First-principles data

Within r²SCAN, SrZn11Al (space group C2/m) is found to have a formation energy of -0.14 eV/atom.

Within r2SCAN+U shifted to the HSE06 gap, MnNbO4 (space group P2/c) is found to have a refractive index at long wavelengths of 2.42, an electronic permittivity of 5.85, a refractive index at 589 nm of 2.72, a birefringence at long wavelengths of 0.245, a birefringence at 589 nm of 0.527 and an onset of direct absorption at 1 per μm of 2.08 eV.